Calculations on the (110) surface of In (space group Im-3m) (13.5 Å film) with DFT (PBE) yield an electron work function of 3.82 eV. As measured, In (I4/mmm) has a work function of 4.1 eV.
Calculations on the (0001) surface plane of β-molybdenum disilicide (film 6.6 angstroms in thickness) with DFT (PBE) yield an electron work function of 4.20 eV. As measured, MoSi2 (I4/mmm) has a work function of 4.73 eV.
With DFT-LDA, we obtain for the (010) surface plane of LiMg₂Sn intermetallic (space group Cm) (film 10.0 angstroms in thickness) an electron work function of 3.43 eV.
Calculations on the (11-20) surface plane of TaSiC₂ (space group R3m) (film 8.0 angstroms in thickness) with DFT (PBE) yield an electron work function of 3.87 eV.
With DFT (PBEsol), we obtain for the (100) surface plane of AuCuAl₂ intermetallic (space group P2₁/m) (film 6.2 angstroms in thickness) an electron work function of 4.41 eV.
Calculations on the (11-20) surface of CoRhAl (space group P3m1) (4.0 Å film) with DFT (PBEsol) yield an electron work function of 4.31 eV.
With DFT (PBEsol), we obtain for a neutral Sb vacancy (next to 6 Te) in a sheet of Sb2SeTe2 (35-atom cell) (remark: doubtful) an electron work function of 5.45 eV.
Calculations on the (100) surface plane of Au₂InSn intermetallic (space group Pmn2₁) (film 4.0 angstroms in thickness) with DFT (PBE) yield an electron work function of 4.16 eV.
Calculations on the (110) surface plane of anatase iridium oxide (space group I4₁/amd) (film 8.2 angstroms in thickness) with r2SCAN+D3(BJ) yield an electron work function of 6.30 eV.
With DFT (PBEsol), we obtain for the (001) surface plane of MnFe₂Ni₃ intermetallic (space group P2/m) (film 12.2 angstroms in thickness) an electron work function of 5.00 eV.
With DFT (r2SCAN), we obtain for the (100) surface of SrCu2Sb2 (space group P4/nmm) (9.0 Å film) an electron work function of 4.08 eV.
With DFT (PBEsol), we obtain for the (010) surface plane of nickel trialuminide (NiAl₃) (space group P2₁/m) (film 7.2 angstroms in thickness) an electron work function of 4.28 eV.